DFT results

Task: estimate the DFT (r2SCAN) result for VW3 in Pm-3n.
Answer: bulk modulus 285 GPa

Q: What does r²SCAN+rVV10 give for CeBaAs₂ in R-3m?
A: The net magnetization is 0.00 Bohr magnetons per atom.

Q: What does DFT (r2SCAN) give for ThNd₇B₄₈ in P4/mmm?
A: The volume is 10.0 Å³ per atom.

Task: estimate the r²SCAN+rVV10 result for RuLa₃N₅ in P4/ncc.
Answer: E_f -1.08 eV per atom